Simulation summary

1. Cs₂HfCl₄F₂ (C2/m): r²SCAN+rVV10 volume 27.0 Å³/atom